DFT results

C at the 86° (8 -9 1 5)/(4 -3 -1 -15) asymmetric GB in hcp Ru (lowest arrangement found, 3.86 solute atoms per nm²) was studied in r2SCAN (remark: not checked against measurements; the solute changed the boundary's structure), where its average segregation energy per solute atom, referenced to the solute's most stable site in bulk Ru (negative = bound) equals -1.62 eV.